With DFT-r2SCAN, we obtain for NaLaPdO₃ [P1̄] a mean atomic volume of 14.5 A^3/atom.

Calculations on chalcopyrite CuGaTe₂ [I4̄2d] with an optimally tuned hybrid (PBE-based, with a spin-orbit correction) yield a calculated difference between the minimum direct gap and the fundamental gap with the optimally tuned hybrid functional of 0.00 eV.